First-principles data

## WSi2(001) (I4/mmm)/GeTe(11-20) (R3m)
r2SCAN+rVV10 results
remark: this method failed a lab check: work of separation
work of separation per unit area: 1.48 J m-2